ZrHf3N4 [C2/m] by DFT (PBEsol) -> lowest Γ-point phonon frequency excluding acoustic modes (imaginary reported as negative) 122.3 cm⁻¹
strontium carbodiimide [R-3m, no. 166] by PET-OMat-S (machine-learned potential) -> lowest Γ-point phonon frequency excluding acoustic modes (imaginary reported as negative) -672.9 cm⁻¹
Li3SrAlTe4 [P-43m] by SevenNet-0+D3(BJ) (machine-learned potential) -> lowest Γ-point phonon frequency excluding acoustic modes (imaginary reported as negative) 29.27 cm⁻¹
ScInN2 [R3m] by PET-OMat-S+D3(BJ) (machine-learned potential) -> lowest Γ-point phonon frequency excluding acoustic modes (imaginary reported as negative) 103.0 cm⁻¹
Ga2InP3 [P3m1, no. 156], -2.4% biaxial strain in the (11-20) plane by GFN1-xTB (tight binding) -> lowest Γ-point phonon frequency excluding acoustic modes (imaginary reported as negative) 46.39 cm⁻¹
AlCuRuCo [I-4m2, no. 119] by SevenNet-l3i5 (machine-learned potential) (remark: doubtful: it relaxed to a cell whose proportions differ from the given one's by over 8%) -> lowest Γ-point phonon frequency excluding acoustic modes (imaginary reported as negative) 137.5 cm⁻¹
NbSSe, sheet, -0.75% biaxial strain in its plane by GFN1-xTB (tight binding) -> lowest Γ-point phonon frequency excluding acoustic modes (imaginary reported as negative) 140.7 cm⁻¹
Ga4Se3S [P3m1, no. 156] by PBE+D3(BJ) -> lowest Γ-point phonon frequency excluding acoustic modes (imaginary reported as negative) 19.40 cm⁻¹
Cd3AgPd3Co [P4mm, no. 99] by PET-OMat-S (machine-learned potential) -> lowest Γ-point phonon frequency excluding acoustic modes (imaginary reported as negative) 70.94 cm⁻¹
La5Sb3 [P63/mcm] by PET-MAD-S 1.6 (machine-learned potential) -> lowest Γ-point phonon frequency excluding acoustic modes (imaginary reported as negative) 55.83 cm⁻¹
Al2GaPAs2 [P3m1, no. 156], at 2 GPa by DFT (PBEsol) -> lowest Γ-point phonon frequency excluding acoustic modes (imaginary reported as negative) 59.37 cm⁻¹, mean clamped-ion dielectric constant 10.09
PbCsBr2I [P4/mmm, no. 123] by DFT (PBEsol) -> lowest Γ-point phonon frequency excluding acoustic modes (imaginary reported as negative) -29.59 cm⁻¹